SrIr2Si2 [I4/mmm] was studied in DFT (r2SCAN), where its total magnetic moment per atom equals 0.00 μB/atom. Within DFT (r2SCAN), KBaCu2As2 [P-3m1] is found to have a total magnetic moment per atom of 0.00 μB/atom. Within DFT (PBEsol), Li3Ru2CuSi2 [P-4m2] is found to have a total magnetic moment per atom of 0.00 μB/atom. Within DFT (r2SCAN), sodium lanthanum titanate [R3] is found to have a total magnetic moment per atom of 0.00 μB/atom. TcSb [Pnma] was studied in r²SCAN+rVV10, where its total magnetic moment per atom equals 0.00 μB/atom. Cu2HgGeS4 [I-4] was studied in DFT (r2SCAN), where its total magnetic moment per atom equals 0.00 μB/atom. BiB3O6 [P2/c] was studied in DFT (r2SCAN), where its total magnetic moment per atom equals 0.00 μB/atom. SrInGaTe4 [I-4] was studied in hybrid DFT (HSE06), where its total magnetic moment per atom equals 0.00 μB/atom. SrGa2Ge2 [P-3m1] was studied in DFT (r2SCAN), where its total magnetic moment per atom equals 0.00 μB/atom. Within r²SCAN+rVV10, Be2P2Se6 [R-3] is found to have a total magnetic moment per atom of 0.00 μB/atom. Sr(HF2)2 [P4/mmm] was studied in DFT (r2SCAN), where its total magnetic moment per atom equals 0.00 μB/atom. Within r²SCAN+rVV10, CsNaCdSe2 [I-4m2] is found to have a total magnetic moment per atom of 0.00 μB/atom.